Simulation summary

* Mg₂WCu₃ (P4/mmm): DFT-PBEsol mean atomic volume 14.2 Å3/atom
* ThSe2Cl2 (C2/m): r²SCAN+D3(BJ) mean atomic volume 29.6 Å3/atom
* L21 TiPd₂Sn: PET-MAD-S 1.6 (machine-learned potential) mean atomic volume 16.5 Å3/atom
* Bi2OS2 (P4/nmm), +1.5% biaxial strain in the (110) plane: MACE-MPA-0+D3(BJ) (machine-learned potential) mean atomic volume 22.0 Å3/atom
* In₂GaAl₃As₄Sb₂ (Cm): HISS+SOC mean atomic volume 26.3 Å3/atom
* SnGe3Si6 (R3m), +1.2% biaxial strain in the (0001) plane: hybrid DFT (HSE06) mean atomic volume 22.7 Å3/atom
* As₂SSe₂ (R3̄m), (0001) in-plane biaxial strain of +3%: DFT (LDA) mean atomic volume 21.3 Å3/atom
* CsKBi₂O₄ (C2): r²SCAN+D3(BJ) mean atomic volume 21.5 Å3/atom
* V2Pt (Fmmm): DFT-PBEsol mean atomic volume 13.7 Å3/atom
* SrMgZnGa₂ (I4̄m2), at 4 gigapascals: hybrid DFT (HSE06) mean atomic volume 20.9 Å3/atom
* HfSe₂ (R3̄m): DFT (LDA) mean atomic volume 24.0 Å3/atom
* Si6CSn2Ge3 (C2), -0.8% biaxial strain in the (001) plane: DFT (r2SCAN) mean atomic volume 20.4 Å3/atom